crystal & theory & remark & E$_{form}$ (ref. SiH$_{4}$(g), CH$_{4}$(g), H$_{2}$(g)) [eV] \\
\hline
cyclo[CH(Si)CHCHCHCH] adsorbed on Mo/Si-terminated tetragonal MoSi2(110) & optB88-vdW//rev-vdW-DF2 & the same calculation in rev-vdW-DF2 missed its lab check & 4.76 \\